Calculated properties

At the DFT-HSE06 level, BaSr2UO6 [Pc] shows a calculated minimum direct band gap of 4.28 eV, a calculated density of 6.43 g/cc and a signed distance to the hull of all other phases (positive above) of 18 meV atom⁻¹. At the DFT-r2SCAN level, the (001) surface of SmNiBN [P4/nmm] (no spin) shows a surface formation energy of 1.15 J/m2. At the rev-vdW-DF2 level, SiSeS [Pmmn, no. 59] shows a net spin moment of 0.00 μ_B/atom. At the DFT-HSE06 level, Hf4TeO11 [P-1] shows an atomic volume of 14.7 Å3/atom. At the r²SCAN+U+rVV10 level, MnTlBr3 [Cmcm, no. 63] shows an atomic volume of 28.2 Å3/atom. At the DFT-r2SCAN level, Rh3Ti4 [R-3, no. 148] shows a G of 36 GPa and a Young's modulus of 102 GPa. At the DFT-PBEsol level, CrTaGe [P-62m, no. 189] shows a calculated density of 11.88 g/cc, a signed distance to the hull of all other phases (positive above) of 25 meV atom⁻¹ and an electronic density of states at the Fermi level N(E_F) of 0.49 per eV per atom. At the r²SCAN+rVV10 level, the (0001) surface of Hf2N [R-3m, no. 166] shows a vacuum work function of 4.84 eV.